Compound & Space group & System & Theory & Remark & Result \\
\hline
NiAl5 & - & film with its surfaces parallel to the (110) planes, ca. 8 Å thick & PBEsol & - & lattice constant a 3.959 Å; lattice constant b 11.25 Å; average nearest-neighbour interatomic distance 2.619 Å; distance between the outermost atomic planes 6.193 Å \\
tetragonal BaCrO4 (barium chromate) & I41/amd & - & SCAN+rVV10 & doubtful & harmonic mean of the directional hole effective masses 5.980 mₑ \\
AuAg4Ga & Amm2 & Sn substituting for Ga, 1 in 6 & r²SCAN & - & N(E) within ~0.4 eV of E_F 0.263 states/eV per atom \\
4H-silver & - & point defect Ta_Ag (site 2 of 2), 1/36 substitution & HSE06 & - & N(E) within ~0.4 eV of E_F 0.292 states/eV per atom \\
tetragonal TiCo5Al4 & P4/mmm & neutral point defect Ti_Al (next to 5 Al, 8 Co and 1 Ti), 40-atom simulation cell & PBEsol & - & average displacement of first-nearest-neighbor atoms away from the defect site 0.008 Å; largest displacement magnitude among host-lattice atoms 0.043 Å \\
triclinic Ti3Se & P1 & point defect Te_Se, 1/8 substitution & optPBE-vdW & doubtful: it includes the strain energy of another functional's geometry & energy of substitution 1.3 eV \\
Ag3TeSe3Br & R3m & Sb substituting for Se, 1 in 12 & AM05 & - & cell spin magnetic moment 1 μ_B; largest atomic spin magnetic moment 0.213 μ_B \\
SrPtH4 & Immm & (001) surface, 14.0 Å film & PBEsol & - & E_vac − E_VBM 5.8 eV \\
monoclinic RuInI6 & C2 & atomically thin sheet, thickness of 2 layers & rev-vdW-DF2 & - & workfunction 5.7 eV \\
trigonal Ta4SbS7 & P-3m1 & pair in the far arrangement & HSE03+SOC & doubtful: it includes the strain energy of another functional's geometry & E(pair) − E(isolated defects) 0.124 eV \\
orthorhombic CrPd6Ru2 & Immm & - & r²SCAN & doubtful: it includes the strain energy of another functional's geometry & CrRu8–CrPd8 mixing energy (I4/mmm endmembers as reference) 75.13 meV atom⁻¹ \\
IrPd2Sn4 & R-3m & (10-11) surface, 10.8 Å film & r2SCAN+SOC & - & workfunction 4.4 eV \\